Crystal  Space group  Method  Result  experiment
åkermanite (MgCa₂Si₂O₇)  -  revTPSS  unit-cell parameter a 7.855 Å; length of lattice vector c 5.004 Å  a = 7.843, c = 5.01 Å (akermanite (melilite type))
trigonal CsNO₃  -  rev-vdW-DF2  unit-cell parameter a 10.836 Å; length of lattice vector c 7.685 Å  a = 10.95, c = 7.716 Å (II (trigonal), 298 K)
B1 NaCl  -  HSEsol  unit-cell parameter a 5.584 Å  a = 5.63 Å (X-ray diffraction)
hexagonal Be  P6₃/mmc  BLYP  unit-cell parameter a 2.268 Å; length of lattice vector c 3.558 Å  a = 2.286, c = 3.585 Å (A3 (hexagonal close-packed), 298 K)